{"formula": "In0.62Zn0.24Al0.14O1.38 glass", "xc": "r²SCAN", "remark": "a learned potential made the glass", "dielectric constant κ (static)": 14.624}
{"formula": "Si0.84Ba0.16O1.84 glass", "xc": "r²SCAN", "remark": "a learned potential made the glass", "dielectric constant κ (static)": 5.787}
{"formula": "Al0.53Ba0.22Hf0.13Sr0.12O1.4 glass", "xc": "r²SCAN", "remark": "a learned potential made the glass", "dielectric constant κ (static)": 11.864}
{"formula": "glassy In–Sn–Si–O (19.8 at.% In, 11.7 at.% Sn, 5.1 at.% Si and 63.4 at.% O)", "xc": "r²SCAN", "remark": "a learned potential made the glass", "dielectric constant κ (static)": 13.266}
{"formula": "Ta0.5Hf0.35Nb0.15O2.33 glass", "xc": "r²SCAN", "remark": "a learned potential made the glass", "dielectric constant κ (static)": 18.239}
{"formula": "indium gallium oxide glass (Ga/(In+Ga) = 0.48)", "xc": "r²SCAN", "remark": "a learned potential made the glass", "dielectric constant κ (static)": 14.175}
{"formula": "amorphous Al37In35Sn28 oxide", "xc": "r²SCAN", "remark": "a learned potential made the glass", "dielectric constant κ (static)": 13.188}
{"formula": "Sn0.55Ga0.21In0.19Zn0.05O1.75 glass", "xc": "r²SCAN", "remark": "a learned potential made the glass", "dielectric constant κ (static)": 13.198}
{"formula": "hafnium silicon oxynitride glass (Hf0.55Si0.45O1.769N0.154)", "xc": "r²SCAN", "remark": "a learned potential made the glass", "dielectric constant κ (static)": 11.381}
{"formula": "Ta0.68Si0.32O2.34 glass", "xc": "r²SCAN", "remark": "a learned potential made the glass", "dielectric constant κ (static)": 12.018}
{"formula": "Nb0.51Ti0.49O2.25 glass", "xc": "r²SCAN", "remark": "a learned potential made the glass", "dielectric constant κ (static)": 28.628}
{"formula": "Al0.69Si0.26B0.05O1.63 glass", "xc": "r²SCAN", "remark": "a learned potential made the glass", "dielectric constant κ (static)": 6.876}
{"formula": "Al0.61Te0.39O1.7 glass", "xc": "r²SCAN", "remark": "a learned potential made the glass", "dielectric constant κ (static)": 12.668}
{"formula": "Hf0.64Mg0.26Al0.1O1.69 glass", "xc": "r²SCAN", "remark": "a learned potential made the glass", "dielectric constant κ (static)": 17.132}
{"formula": "amorphous Ge49Sn13Se38", "xc": "r²SCAN", "remark": "a learned potential made the glass", "dielectric constant κ (static)": 26.698}
{"formula": "Si0.72Ba0.23B0.05O1.75 glass", "xc": "r²SCAN", "remark": "a learned potential made the glass", "dielectric constant κ (static)": 6.846}
{"formula": "amorphous Si63Ca37 oxide", "xc": "r²SCAN", "remark": "a learned potential made the glass", "dielectric constant κ (static)": 7.153}
{"formula": "Si0.37Hf0.36Al0.27O1.86 glass", "xc": "r²SCAN", "remark": "a learned potential made the glass", "dielectric constant κ (static)": 9.183}
{"formula": "Si0.94Ca0.06O1.94 glass", "xc": "r²SCAN", "remark": "a learned potential made the glass", "dielectric constant κ (static)": 4.517}
{"formula": "Te0.36Sb0.34S0.3 glass", "xc": "r²SCAN", "remark": "a learned potential made the glass", "dielectric constant κ (static)": 38.377}
{"formula": "amorphous Ti61Zn39 oxide", "xc": "r²SCAN", "remark": "a learned potential made the glass", "dielectric constant κ (static)": 27.979}
{"formula": "amorphous Ti65Al29Si6 oxide", "xc": "r²SCAN", "remark": "a learned potential made the glass", "dielectric constant κ (static)": 19.323}
{"formula": "hafnium zirconium aluminum oxynitride glass (Hf0.4Zr0.36Al0.24O1.663N0.145)", "xc": "r²SCAN", "remark": "a learned potential made the glass", "dielectric constant κ (static)": 18.266}
{"formula": "Al0.64Hf0.36O1.68 glass", "xc": "r²SCAN", "remark": "a learned potential made the glass", "dielectric constant κ (static)": 12.286}